Task: estimate the DFT (PBEsol) result for W2MoCo2Si4 (space group P3m1).
Answer: second-order elastic constant C33 300.5 GPa, second-order elastic constant C44 69.81 GPa, ν_VRH 0.381, longitudinal sound speed in the polycrystalline material 5.559 km s⁻¹, S-wave velocity of the polycrystalline material 2.436 km s⁻¹ and θ_D from elastic constants 334.7 K

Q: What does r2SCAN meta-GGA give for Mo6PbSn (space group #123)?
A: The second-order elastic constant C33 is 261.9 GPa, the second-order elastic constant C44 is 113.9 GPa, the ν_VRH is 0.391, the longitudinal sound speed in the polycrystalline material is 5.077 km s⁻¹, the S-wave velocity of the polycrystalline material is 2.150 km s⁻¹ and the θ_D from elastic constants is 281.6 K.